Q: What does r²SCAN give for a Mg2Te3O8(110) slab [C2/c] (remark: about 0.3 eV less on a face of like energy)?
A: The χ (semilocal DFT) is 2.51 eV and the ionisation potential from a semi-local functional is 6.44 eV.

Task: estimate the r²SCAN+rVV10 result for the (11-20) surface of CaBiO3 [R3].
Answer: χ (semilocal DFT) 3.80 eV and ionisation potential from a semi-local functional 5.85 eV